DFT results

Crystal, Space group, Case, Method, Isomer shift against CaSnO3 or SnO2 (Sn) [mm/s], Quadrupole splitting (Sn) [mm/s], Field gradient Vzz (Sn) [×10²¹ V/m²], Field gradient's asymmetry (Sn)
Ag2HgSnTe3S, Cm, tin-119 Mössbauer spectra, r²SCAN+rVV10, 1.86, -0.14, 1.58, 0.80
ZrCuSn, Pnma, tin-119 Mössbauer spectra, r²SCAN, 1.53, -0.68, 8.17, 0.10
BaSn2O3, C2/c, tin-119 Mössbauer spectra, r²SCAN, 2.26, 2.18, -25.5, 0.43
CdSnSb2, I-42d, tin-119 Mössbauer spectra, r²SCAN+rVV10, 1.97, -0.03, 0.35, 0.00
Cs3Sn2Br5Cl2, I4/mmm, tin-119 Mössbauer spectra, r²SCAN+rVV10, 4.07, 0.01, -0.079, 0.00
In2SnTe, I-42d, tin-119 Mössbauer spectra, r²SCAN+rVV10, 1.94, 0.07, -0.87, 0.00
Tl3Sn2TaS6, C2/m, tin-119 Mössbauer spectra, r²SCAN+rVV10, 3.63, 0.14, -1.49, 0.95
MgRhSn2, Cmcm, 119Sn Mössbauer spectrum, r²SCAN, 1.80, -0.99, 11.9, 0.18
LaVSn3, P63/mmc, tin-119 Mössbauer spectra, r²SCAN, 1.98, -0.52, 6.09, 0.47
MgFeSn2, Cmcm, 119Sn Mössbauer spectrum, r²SCAN, 2.01, -1.14, 13.1, 0.54
Pd8SnSi2, C2/m, tin-119 Mössbauer spectra, r²SCAN, 1.67, 1.04, -12.0, 0.56
AuSnP2, C2/m, 119Sn Mössbauer spectrum, r²SCAN, 2.75, -0.83, 9.60, 0.51
CaPdZnSn2, I-4m2, 119Sn Mössbauer spectrum, r²SCAN, 1.80, -0.57, 6.87, 0.06
CaY2SnO6, R-3, tin-119 Mössbauer spectra, r²SCAN, 0.11, 0.41, -4.95, 0.00
GdPt2Sn, P63/mmc, tin-119 Mössbauer spectra, r²SCAN, 1.53, -1.32, 16.0, 0.00
La12Ga5Sn, Immm, 119Sn Mössbauer spectrum, r²SCAN, 1.83, -0.77, 9.25, 0.19